DFT results

Formula, Case, Theory, Remark, Shortest bond from adsorbate Cl to surface W [Å], Largest change in Si-Cl bond length on adsorption [Å]
Si(nPr)Cl3 adsorbed on bare W(110), "not dissociated, surface concentration 0.88E14 cm-2", r2SCAN+rVV10, "at best metastable, as a reacted form is lower in r2SCAN+rVV10", 2.72, 0.039